{"formula": "B7N3P3As", "sg": "Imm2", "case": "+2.4% uniaxial strain along [001]", "xc": "BEEF-vdW", "theoretical band gap [eV]": 0.56}
{"formula": "Nb3MoRu2", "sg": "P4/mmm", "case": "+0.75% uniaxial strain along [001]", "xc": "revTPSS", "volume [Å³ per atom]": 15.9}